First-principles data

## CH3C(C)C(CH2)O/Ru(0001) adsorption system
optB88-vdW//rev-vdW-DF2 results
remark: the same calculation in rev-vdW-DF2 missed its lab check
formation energy relative to CH4(g), H2O(g) and H2(g): 3.86 eV

## OH-terminated amorphous SiO2 (4.1 OH/nm²), reaction O-H* + SiMe3(OMe) → O-SiMe2(OMe)* + CH4 (first ligand exchange), in-plane supercell area 1.45 nm²
rev-vdW-DF2//r²SCAN+rVV10 results
remark: r2SCAN+rVV10 missed its lab check on barriers; a higher saddle may lie on the way; one patch of a glass that a learned potential made; the reference surface relaxed to a lower form
ΔE‡ (from the adsorbed state): 1.69 eV
energy of the transition state above the separated reactants: 0.73 eV
barrier for the back reaction of the adsorbed products: 2.52 eV
overall energy barrier including desorption (largest rise from any state to a later one): 1.69 eV

## glassy InGaZnO4, O atom (bonded to 1 In and 3 Zn at 1.97 to 2.13 Å), defect-free, melt-quenched sample 5
r²SCAN with semicore states results
remark: such values missed their lab check; a learned potential made the glass
oxygen-17 quadrupolar coupling C_Q: 0.94 MHz

## hydroxylated monoclinic HfO2(-111), with 2.3 terminal OH and 2.3 bridging OH per nm², N atom (in C2H6HfN; bonded to 2 C and Hf) of the adsorbed product of the step O-H* + (O)2Hf(NMe2)2* → (O)3Hf(NMe2)* + HNMe2 (earlier: Hf(NMe2)4 binds at O-H and loses NMe2 as HNMe2, then the grafted group loses NMe2 as HNMe2 to another O-H), coverage 0.76 per nm²
PBEsol ΔSCF on r²SCAN+rVV10 geometries results
remark: not checked against measurements; the product may have lower forms
N 1s binding energy minus that of N bonded to 2 C and one Hf in Hf(NMe2)4 gas: -0.51 eV

## clean Mo(110), surface Mo atom (bonded to H and 10 Mo, and to Cl of the adsorbate; level with the adsorbate-free surface's top heavy atom) beside reacted HfCp2Cl2 (split into C10H9ClHf (on Mo), H (on Mo) and Cl (on Mo)), coverage = 0.89/nm2
RPBE ΔSCF on r²SCAN+rVV10 geometries results
remark: its lab check passed, but had no case like this; other products may be lower
molybdenum 3d5/2 electron binding energy below the Fermi level after calibration against a single experimental peak: 227.72 eV
Mo 3d5/2 CLS relative to the substrate component: -0.18 eV

## bare Si(100), with buckled dimers (p(2×2)), C atom (bonded to 3 H and N; one of 10 alike) of intact adsorbed Ta(NMe2)5, coverage 0.85 per nm²
HSE06 ΔSCF on r²SCAN+rVV10 geometries results
remark: not checked against measurements; partly dissociated, with a bond stretched by over 18%; at best metastable, as a reacted form is lower
core-level C 1s binding-energy shift (relative to C bonded to 3 H and N in gaseous Ta(NMe2)5): 1.29 eV

## ZrO2 in Pca2_1, No. 29, arsenic on the zirconium site (As_Zr)
DFT (r2SCAN) results
Bader charge of the As atom in charge state +1: 2.80 e
Bader charge of the As atom in charge state -1: 1.85 e